Simulation summary

| Formula | Space group | Functional | Result |
|---|---|---|---|
| BeIn$_2$O$_4$ | Pnma, no. 62 | G0W0 from r2SCAN (with r2SCAN's spin-orbit coupling added) | calculated minimum direct band gap (G0W0+SOC) 4.11 eV; calculated direct QP gap minus fundamental QP gap (G_0W_0, SOC included) 0.00 eV |
| Zn3SnMo4O16 | Cm | r2SCAN meta-GGA | mass density 4.64 g/cc; energy above the convex hull of competing phases 97 meV atom⁻¹; energy of cohesion 5.04 eV/atom |
| Bi$_2$O(SeO$_3$)(SeO$_4$) | C2/c, no. 15 | G0W0 from r2SCAN | calculated QP gap at the G0W0 level 4.56 eV |
| HfNbO3N | P21 | r2SCAN meta-GGA | shear modulus G 110 GPa; Young modulus 283 GPa |
| Sc$_8$Ag$_4$Ga$_3$Sn(110) surface | P4/mmm, no. 123 | r2SCAN meta-GGA | surface energy σ 1.21 J/m2 |
| Y16Ni15AlO55F | R3m | r2SCAN+U | ΔE$_f$ -2.30 eV/atom |
| KMo2O4 | C2/c | r2SCAN meta-GGA | mass density 5.19 g/cc; energy above the convex hull of competing phases 9 meV atom⁻¹; energy of cohesion 5.42 eV/atom |
| MnIr$_3$ | Pm-3m, no. 221 | r2SCAN meta-GGA | max. atomic moment 3.41 μ_B; μ$_{0M}$ 0.00 T; Fermi-level spin polarization magnitude 0.00 %; magnetic energy difference ΔE = E$_{other}$ − E$_{FM}$ (lowest-energy other order) -40 meV per magnetic atom |